{"compound": "SiO2 on (11-20) 4H-SiC", "system": "C atom (bonded to 1 C at 1.47 Å and 3 Si at 1.79 to 1.82 Å; bonded to the added C; 7.3 Å into the 4H-SiC from the interface) at interstitial C (charge -2; 6.5 Å into the 4H-SiC from the interface) in a stack", "method": "HSE06", "remark": "one small model of the interface", "ground-state IAO charge of C [e]": -0.89}